Calculated properties

Crystal; System; Method; Remark; Result
non-crystalline SiO2 with 4.1 surface OH groups per square nanometer; "reaction O-H* + MoO2Cl2 → O-MoO2Cl* + HCl at a full inhibitor layer of 1,3-diisopropylimidazol-2-ylidene (bound by IiPr + H* → C9H17N2*; 0.7 per nm²), cell footprint 1.45 nm², gas pressure set to 10 Pa"; transition-state theory on rev-vdW-DF2//r²SCAN+rVV10; "not checked against measurements; from a constrained structure, not a true saddle; one patch of a glass that a learned potential made; the slab has a lower form; with estimated vibrations"; "lg(r_net / s⁻¹) per site, competing pathways excluded, T = 250 °C 3.1; lg(r_net / s⁻¹) per site, competing pathways excluded, T = 400 °C 2.4; lg(r_net / s⁻¹) per site, competing pathways excluded, T = 550 °C 2.0"
a-Si3N4 slab terminated by NH2 (4.3 nm⁻²) and NH (4.3 nm⁻²); "reaction [C4H8O]* + Mo(CO)6 → [C4H8O]Mo(CO)5* + CO at a full inhibitor layer of butanal (bound by butanal → C4H8O*; 0.9 per nm²), cell footprint 1.16 nm², gas pressure set to 10 Pa"; transition-state theory on ωB97M-V//r²SCAN+rVV10; "not checked against measurements; a higher saddle may lie on the way; from a constrained structure, not a true saddle; its edge-sharing tetrahedra may be unusually reactive; one patch of a glass that a learned potential made; the separated products may be too high; the slab has a lower form; with estimated vibrations"; "lg(r_net / s⁻¹) per site, competing pathways excluded, T = 150 °C -24.5; lg(r_net / s⁻¹) per site, competing pathways excluded, T = 250 °C -19.9; lg(r_net / s⁻¹) per site, competing pathways excluded, T = 350 °C -16.7"